Simulation summary

Crystal; Space group; System; Functional; Remark; Result
surface reaction cyclo[CH(SiH2)CHCHCHCH]* → cyclo[CH(SiH)CHCHCHCH]* + H* on a CsCl-type RuSi(110) surface terminated by both Ru and Si; -; -; optB88-vdW//rev-vdW-DF2; the same calculation in rev-vdW-DF2 missed its lab check; forward activation barrier from the adsorbed reactant 0.54 eV
clean (0001) facet of Ru; -; "reaction Ru(EtCp)(dmpd) → C14H19Ru* + H* (by C-H scission; Ru(EtCp)(dmpd) = (2,4-dimethylpentadienyl)(ethylcyclopentadienyl)ruthenium) at a full inhibitor layer of pyridine (bound by pyridine → pyridine*; 2.5 per nm²), 1.57 nm² cell"; r2SCAN+rVV10; -; "d(C–H) of the reacting pair at the TS 1.62 Å; d(H–Ru) of the reacting pair at the TS 1.65 Å; d(C–Ru) of the reacting pair at the TS 2.32 Å"
reaction InCl2I(g) + e⁻ → InClI(g) + Cl⁻(g); -; -; ωB97M-V//ωB97X-D3(BJ); not checked against measurements; thermodynamic threshold (T = 0 K) 0.07 eV
CH2CCH2 adsorbate on Mo(111); -; -; optB88-vdW//rev-vdW-DF2; the same calculation in rev-vdW-DF2 missed its lab check on binding energies; "Gibbs adsorption energy within the harmonic approximation at 200 °C and 10 Pa -1.29 eV; Gibbs adsorption energy within the harmonic approximation at 300 °C and 10 Pa -1.02 eV; Gibbs adsorption energy within the harmonic approximation at 400 °C and 10 Pa -0.76 eV"
V_O near the a-Al2O3/a-InGa3Zn2O8 interface; -; 1.1 Å into the amorphous InGa3Zn2O8 from interface 1, total charge +2, reaction: H in the O vacancy + H on a nearby anion → the vacancy + H2; HSE06 + transition-state theory with a kT/h prefactor; "one path at one site in one model; the reactants have a lower arrangement; not checked against measurements"; "log₁₀ of the forward reaction rate (s⁻¹) including zero-point energy at 125 °C -1.0; log₁₀ of the forward reaction rate (s⁻¹) including zero-point energy at 400 °C 4.9"
phosphosilicate glass with one P to eight Si (modelled as Si32P4O74); -; reaction P=O + NH3 → P(NH2)-OH of one molecule with one P=O bond, at one 1.46 Å bond picked as typical, with the attacked P bonded to O at 1.46, O at 1.55, O at 1.57 and O at 1.58 Å, and the double bond's O to 1 P, at the transition state; r2SCAN+rVV10; the glass is a bond-switching model; "Bader charge on the attacked P atom 3.68 e; QTAIM charge of the double-bond oxygen atom -1.41 e; Bader charge on the N atom of the molecule -1.43 e; net atomic charge of the transferred H from Bader analysis 0.59 e"
gaseous RuF3(NH2); -; name: amidotrifluororuthenium; B2GP-PLYP-D3(BJ)//ωB97X-D3(BJ); a ground state's spin is unsure; "singlet energy relative to the quintet (without ZPE) 0.04 eV; triplet energy relative to the quintet (without ZPE) 0.31 eV"
amorphous indium-zinc oxide (1:2 In:Zn); -; "In atom (neighbours O at 2.14, 2.16, 2.17, 2.18, 2.22 and 2.28 Å; nearest metal Zn at 3.12 Å; 5.46 Å from the defect) at an O vacancy holding one H (charge 0; as H on metal; the missing O was bonded to 1 In and 3 Zn; nearest metals Zn at 2.0 Å, Zn at 2.2 Å, Zn at 2.3 Å, In at 2.4 Å and Zn at 2.7 Å)"; LAK on r2SCAN geometries; "a learned potential made the glass; it may ionize in a larger cell; this form is never the stable one in HSE06"; "s-orbital spin population in the atom's PAW sphere 0.001 electrons; np↑ − np↓ within the atomic PAW sphere 0.000 electrons; local d spin magnetization in the PAW sphere 0.000 electrons"
Pd16S7; I-43m, No. 217; r2SCAN structure; GGA-PBEsol; -; ρ₀ × λ, isotropic constant electron mean free path 26.3 ×10⁻¹⁶ Ω m²
P at the metal/ceramic-type coincidence boundary joining Ir(111) to the Si-terminated (111) face of 3C-SiC; -; one solute atom per 0.77 nm², matched at 4:3 surface cells, rotated by 30°, SiC strained by 1.9% and 1.9%; r²SCAN; "this method missed its lab check; an idealized interface, with no sites tried inside the SiC; the conductor would break within itself first; includes a transfer of charge that parted faces wouldn't have"; "ΔW_sep per solute atom (Rice-Wang), solute on the SiC fracture surface, negative for embrittlement -1.71 eV; segregation-induced change in W_sep per unit area (solute staying on the SiC fracture surface) -0.36 J/m^2"
Ni(CH2CHCH2) adsorbed on Al/Ni-terminated NiAl(110) precovered with 6.4 Al(CH3) per nm²; -; 0.94 nm² cell; optB88-vdW//rev-vdW-DF2; "the same calculation in rev-vdW-DF2 missed its lab check on clean surfaces; the layer rearranges into a higher form than its reference, and a lower one may exist"; "formation energy referenced to solid Ni and gas-phase CH4 and H2 3.22 eV; adsorption energy relative to that on the clean surface (positive = destabilized) 0.29 eV"
lone Sr atom on a substrate-free pristine 1H-WS2 single layer; -; where it lands; r2SCAN+rVV10; this method missed its lab check; absolute out-of-plane displacement from the sheet mid-plane 3.84 Å
bare monoclinic HfO2(-111); -; reaction Hf(SCH3)3* + CH3SH(g) → Hf(SCH3)4* + H* (on O) at a top Hf atom (originally bonded to 6 O), 1.31 nm² cell; rev-vdW-DF2//r2SCAN+rVV10; "not checked against measurements; a state may be metastable; the last uptake includes an O atom's return to its site"; ligand-uptake reaction energy -0.83 eV
wurtzite-type ZnO; -; stress-free, uniform polarization reversal through the layered hexagonal structure; LDA; "the same calculation in r2SCAN+rVV10 missed its lab check; real films switch at far lower fields"; "forward intrinsic coercive field (maximum-slope estimate from the switching path) 20.6 MV/cm; intrinsic Ec from the steepest slope of the path (backward) 20.6 MV/cm"
gas-phase dissociation HfCl3(NMe2)⁻ → HfCl2(NMe2)⁻ + Cl; -; -; ωB97M-V//ωB97X-D3(BJ); not checked against measurements; energy change on dissociation at 0 K 5.07 eV
isolated slab of 7 cation layers cleaved from bulk Fm-3m fluorite CeO2 parallel to (110); -; bare; r2SCAN+rVV10; not checked against measurements; "mean interplanar spacing of cation planes 1 and 2 over both film surfaces, indexed from each surface inwards 1.667 Å; mean interplanar spacing of cation planes 2 and 3 over both film surfaces, indexed from each surface inwards 2.037 Å; mean interplanar spacing of cation planes 3 and 4 over both film surfaces, indexed from each surface inwards 1.891 Å"
amorphous In-Ga-Zn-O (In:Ga:Zn = 1:3:2); -; "O atom (bonded to 2 Ga and 1 Zn; 3.16 Å from the defect) at an O vacancy holding one H (charge -1; as H on metal; the missing O was bonded to 1 In, 1 Ga and 2 Zn; nearest metals Zn at 1.4 Å, Ga at 1.6 Å, Zn at 2.3 Å, In at 2.4 Å and Ga at 3.4 Å)"; HSE06 on r2SCAN geometries; "such values missed their lab check; a learned potential made the glass; it may ionize in a larger cell; metals trap two of the electrons, and in HSE06 such forms are almost never as stable as charge +1"; ¹⁷O QCC (C_Q) 4.63 MHz
LaNi2Si; R-3m, No. 166; r2SCAN structure; PBEsol + Boltzmann transport with a constant mean free path; "the same calculation in r2SCAN missed its lab check; so anisotropic that a polycrystal's value can lie far from the mean"; "low-field ordinary Hall constant at 295 K for a field applied along the a direction (positive if hole-like) 0.584 ×10⁻¹⁰ m³/C; low-field ordinary Hall coefficient RH at 295 K for B ∥ c 2.50 ×10⁻¹⁰ m³/C; ordinary Hall coefficient R0 in the weak-field limit at 295 K, averaged over directions (negative for electron-like carriers) 1.22 ×10⁻¹⁰ m³/C"
Rh; Fm-3m, No. 225; {100}-microfaceted close-packed step (A step) on the (111) surface, unreconstructed, one layer high, from the vicinal (223) surface with terraces 10.8 Å wide, mean over the Rh atoms with 9 neighbours within 3.20 Å; GGA-PBEsol; -; "outward relaxation perpendicular to the vicinal surface relative to the bulk-terminated position -0.06 Å; mean bond-length relaxation (d − d_bulk)/d_bulk -0.7 %; occupied d-band center relative to the Fermi level -2.59 eV"
amorphous indium-zinc oxide (1:3 In:Zn); -; Zn atom (bonded to 4 O at 1.96 to 2.03 Å) (the lower in coupling of 2 such), defect-free, quenched sample 4; r2SCAN with semicore states; "such values missed their lab check; a learned potential made the glass"; electric quadrupole interaction constant C_Q(⁶⁷Zn) 9.7 MHz
InGaZnO4; P2/m, No. 10; V_In-Li_Zn pair, with its cations ordered, on the In site with 6 O neighbours at a mean 2.19 Å, net spin 3 μB at charge +1 and 2 μB at charge 0; HISS; "the same atoms are lower as another defect; the carrier changes its orbital on the way; such barriers missed their lab check, and real ones can be far lower"; "Marcus electron-capture barrier, q = +1 0.56 eV; Marcus hole-capture barrier, q = 0 0.04 eV"
polar Pca2₁ phase of HfO2 with 6.25 cat.% Ti; -; (001) film at -1% biaxial strain, one quasi-random Hf30Ti2O64 cell; r2SCAN+rVV10; not checked against measurements; "mean static k value at fixed strain 21.9; out-of-plane static dielectric constant at fixed strain 22.5; average high-frequency dielectric constant ε∞ 4.88; static dielectric tensor component ε11 at fixed strain, with 1 along the long axis a 19.5; static relative permittivity εr along the b axis at constant strain 23.6; polar-axis (c) static dielectric constant, strain-clamped 22.5"
aqueous half-reaction [Co(C5H7O2)(H2O)4]²⁺ + e⁻ ⇌ [Co(C5H7O2)(H2O)4]⁺; -; ligand, in any protonation state: acetylacetonate; LC-ωPBE-D3(BJ)/SMD//B3LYP-D4 with no outer waters and a literature proton hydration energy; "the same calculation in ωB97M-V/SMD missed its lab check; the method's mean absolute error on like measurements is 0.44 V; a ligand is largely a radical, so the oxidation state is only formal"; standard reduction potential vs. SHE 1.39 V
hydroxylated bixbyite In2O3(111) (3.4 bridging OH nm⁻²); -; reaction O-H* + Hf(NEtMe)4 → O-Hf(NEtMe)3* + HNEtMe (first ligand exchange), 1.78 nm² cell; r2SCAN+rVV10; -; "R(H-N) in the transition-state geometry, new bond 1.33 Å; R(Hf-O) in the transition-state geometry, new bond 2.13 Å; TS bond length of the O–H bond that is cleaved 1.21 Å; TS bond length of the Hf–N bond that is cleaved 2.23 Å; lower bound on the TS imaginary frequency 857 1/cm"